DFT results

Al3In2As2Sb3 (space group Cm, #8), neutral As-on-In antisite (next to 4 Sb), 30-atom cell, from the pure elements
functional: PBEsol
formation energy: 1.1 eV

WVGe2Si2 (space group Amm2, #38), neutral Si-on-W antisite, 36-atom cell, from the pure elements
functional: r²SCAN
formation energy: 3.9 eV

ordered Al0.75In0.25P (space group P-43m, #215), neutral P interstitial, 32-atom cell, from the pure elements
functional: PBE+D3(BJ)
remark: doubtful: it includes the strain energy of another functional's geometry
formation energy: 3.4 eV

SnMg3 (space group P63/mmc, #194), neutral vacancy on the Sn sublattice, 24-atom cell, Sn-rich
functional: PET-OMAD-S (machine-learned potential)
formation energy: 1.5 eV

Si6C5Ge (space group P1, #1), neutral vacancy on the Si sublattice (site 4 of 6), 36-atom cell, from the pure elements
functional: PBEsol
formation energy: 4.6 eV

C2As2Te (space group P-3m1, #164), neutral vacancy on the As sublattice, 35-atom cell, from the pure elements
functional: PBE+D3(BJ)
remark: doubtful
formation energy: 2.8 eV

Cs2Se (space group Pnma), neutral Cs vacancy (3-fold site), 24-atom cell, Cs-rich
functional: MACE-MPA-0+D3(BJ) (machine-learned potential)
formation energy: 1.1 eV

GaAl7P4As4 (space group Pmm2, #25), neutral vacancy on the P sublattice (next to 3 Al and 1 Ga), 32-atom cell, from the pure elements
functional: PBE
formation energy: 4.0 eV

Al6P5As (space group Pm), neutral Al vacancy (site 2 of 6), 24-atom cell, from the pure elements
functional: PET-OMat-S (machine-learned potential)
formation energy: 4.9 eV

ordered Hf0.5Ti0.5O2 (space group Pc, #7), neutral vacancy on the O sublattice (next to 2 Hf and 2 Ti), 24-atom cell, from the pure elements
functional: r²SCAN
remark: doubtful: a label or description may not fit the structure that was computed
formation energy: 6.1 eV

YNbO4 (space group P21), neutral O vacancy (next to 2 Nb, 4 O and 2 Y), 24-atom cell, from the pure elements
functional: MACE-MPA-0+D3(BJ) (machine-learned potential)
formation energy: 5.3 eV

chromium trioxide (space group Ama2, #40), neutral vacancy on the Cr sublattice, 32-atom cell, O-rich
functional: r²SCAN+rVV10
formation energy: 2.5 eV